compound & case & method & result \\
\hline
TS of the protolysis BBrF$_2$(g) + HF(g) → BF$_3$(g) + HBr(g) & singlet path & ωB97X-D3(BJ) & B-Br distance (breaking bond) 2.20 Å; B-Br Mayer bond order (breaking bond) 0.76; H-F distance (breaking bond) 1.15 Å; H-F Mayer bond order (breaking bond) 0.44; B-F distance (forming bond) 1.54 Å; B-F Mayer bond order (forming bond) 0.69 \\
first-order saddle point on the gas-phase ligand-exchange pathway from SiH$_2$Br$_2$ + BH$_3$ to SiH$_3$Br + BH$_2$Br & singlet path & ωB97X-D3(BJ) & B-Br distance (forming bond) 2.10 Å; B-Br Mayer bond order (forming bond) 0.78 \\